Simulation summary

| Compound | Symmetry | Case | Functional | Remark | Result |
|---|---|---|---|---|---|
| BaMn(CO3)F2 | P63/m | - | r²SCAN+U | - | E_f -2.73 eV/atom |
| Ti7TaN8 | Fm-3m | - | r²SCAN | In frozen waves, with the same functional and other k-points, the mode nearest to the one at 216 cm⁻¹ lies at 228, so that frequency is doubtful | pressure shift rate of the highest-frequency vibrational mode 3.5 cm-1/GPa; mode Grüneisen parameter of the highest-frequency phonon 1.68; minimum mode Grüneisen parameter γ_min (ω ≥ 50 cm-1) 1.11; K 301 GPa |
| RbSrCl3 | Pnma | electrons | r²SCAN with spin–orbit coupling | - | thermopower at 900 K for a doping level of 1e+18 cm⁻³ -528 μV/K; thermopower at 900 K for a doping level of 1e+19 cm⁻³ -331 μV/K; thermopower at 900 K for a doping level of 1e+20 cm⁻³ -151 μV/K |
| IrBr3 | C2/m | - | r²SCAN and r²SCAN+rVV10 | - | maximum polar LO phonon wavenumber 230 cm⁻¹ |
| TeSe2 | C2/m | - | r²SCAN and r²SCAN+rVV10 | has imaginary modes | optical permittivity ε_opt 12.3; refractive index 3.51; birefringence magnitude 1.765; optical reflectivity at photon energies below Eg 0.309; electronic contribution to the polarizability 18.2 Å³ per formula unit; maximum polar LO phonon wavenumber 185 cm⁻¹ |
| HfZrO4 | P-4m2 | - | r²SCAN | - | mean on-site interatomic force constant (IFC) for Hf 331 N/m; mean on-site interatomic force constant (IFC) for Zr 329 N/m; mean on-site interatomic force constant (IFC) for O 224 N/m |
| In2Se2S | C2/m | mobile electrons | r²SCAN with spin–orbit coupling | - | thermopower at 300 K for a doping level of 1e+18 cm⁻³ -264 μV/K; thermopower at 300 K for a doping level of 1e+19 cm⁻³ -104 μV/K; thermopower at 300 K for a doping level of 1e+20 cm⁻³ -83 μV/K; thermopower at 300 K for a doping level of 1e+21 cm⁻³ -33 μV/K |
| barium tetragermanate-type BaSi4O9 | P321 | mobile electrons | HSE06 with spin–orbit coupling | - | thermopower at 600 K for a doping level of 1e+18 cm⁻³ -537 μV/K; thermopower at 600 K for a doping level of 1e+19 cm⁻³ -341 μV/K; thermopower at 600 K for a doping level of 1e+20 cm⁻³ -163 μV/K; thermopower at 600 K for a doping level of 1e+21 cm⁻³ -67 μV/K |
| IrB | Cmcm | - | PBEsol with spin–orbit coupling | - | Drude plasma energy 3.4 eV; root mean square electron velocity on the Fermi surface 0.66 ×10⁶ m/s; spin-summed Fermi-level DOS 0.11 per eV per atom; λe-ph 0.15; λtr 0.14; phonon energy at 50% of the integrated transport EPC strength λtr 13 meV |
| MgGeN2 | Cm | absolute temperature 300 K | r²SCAN | - | median free path ℓ of the phonons that carry heat 170 nm; median group velocity vg of the heat carriers 4.5 km s⁻¹; median lifetime of heat-carrying phonons 34 ps |
| Na2Hf(OH)6 | R-3 | - | r²SCAN+rVV10 | - | E_coh with spin-orbit coupling 4.45 eV/atom |
| Ag3AuS2 | R32 | - | r²SCAN | - | E_f -0.12 eV/atom |